DFT results

| Compound | Symmetry | System | Method | Remark | Substitutional energy [eV] |
|---|---|---|---|---|---|
| Ge2SiC | P3m1 | Ga substituting for Ge (next to 1 C), 1 in 18 | PBE+D3(BJ) | doubtful: it includes the strain energy of another functional's geometry | -0.05 |
| Ti₃TaSi₈ | Cm, No. 8 | Zr replacing Ti (Zr_Ti) (site 1 of 2), 1 out of 6 | PET-MAD-S 1.6 (machine-learned potential) | - | -0.12 |
| In2AsP | P3m1 | Cd substituting for In (next to 1 As and 3 P), 1 in 18 | PBEsol+D3(BJ) | doubtful: it includes the strain energy of another functional's geometry | 0.82 |
| Sn3ZnO4 | Pmm2 | Cl substituting for O (next to 2 Zn), 1 in 16 | DFT-LDA | doubtful: it includes the strain energy of another functional's geometry | 2.09 |
| wurtzite AlN | P63mc | O substituting for N, under +0.75% of biaxial strain in the (0001) plane, 1 in 18 | DFT (PBEsol) | - | 0.21 |
| InGa₃Se₃S | P3m1, No. 156 | Sn replacing In (Sn_In), 1 out of 4 | r2SCAN+D3(BJ) | doubtful: it includes the strain energy of another functional's geometry | 1.58 |
| Sn₂S₃Se | Ima2, No. 46 | Al replacing Sn (Al_Sn) (next to 5 S and 1 Se), 1 out of 8 | LAK | doubtful: it includes the strain energy of another functional's geometry | -0.33 |
| Li₂Si | R3̄m, No. 166 | In replacing Si (In_Si), 1 out of 8 | DFT (PBE) | doubtful: it includes the strain energy of another functional's geometry | 0.38 |
| LiNbO3-type manganese metastannate | - | Ga replacing Sn (Ga_Sn), 1 out of 8 | r2SCAN meta-GGA | doubtful: it includes the strain energy of another functional's geometry | -0.15 |
| Sc6In2CN | Fm-3m | Pb substituting for In, 1 in 8 | DFT (PBE) | - | 0.06 |
| In₃P₂As | I4̄m2, No. 119 | Te replacing As (Te_As), 1 out of 5 | SevenNet-0 (machine-learned potential) | - | 0.10 |
| minrecordite (CaZnC₂O₆) | - | Al replacing C (Al_C), 1 out of 8 | DFT (PBEsol) | - | 0.09 |